DD-r²SCAN gives an interstitial hydrogen atom neighboring a calcium-on-hafnium substitution in monoclinic HfO₂ (P2₁/c) (total spin moment of 1 μB in the -2 charge state and 0 μB in the -3 charge state, with a metastable structure in the -2 charge state) (remark: one charge is never the lowest (negative U); the pair isn't bound at some charges; the host also self-traps holes; such values missed their lab check) a FWHM at 0 K of the luminescence from hole capture by a centre of charge -3 of 0.55 eV.

HSE06 predicts that an interstitial nitrogen atom neighboring a sulfur-on-carbon substitution in 4H-SiC (P6₃mc) (h configuration on the C sublattice, M(q = 0) = 1 μ_B, M(q = -1) = 0 μ_B, with the q = -1 state metastable) (remark: one charge is never the lowest (negative U); one charge would lose its carrier to a band; such values missed their lab check) has a FWHM at 0 K of the luminescence from hole capture by a centre of charge -1 of 0.42 eV.